[HISS] Zn2Cd2S3Se (R3m, rhombohedral), (11-20) surface, slab thickness = 4.0 Å: calculated bandgap = 3.68 eV
[DD-r²SCANH] ZnSr2O2I2 (C2/m, monoclinic), Cd substitutional on Zn (Cd(Zn)), 1 out of 6: calculated largest energy gap near the Fermi level = 5.349 eV, calculated energy gap between occupied and unoccupied states = 5.349 eV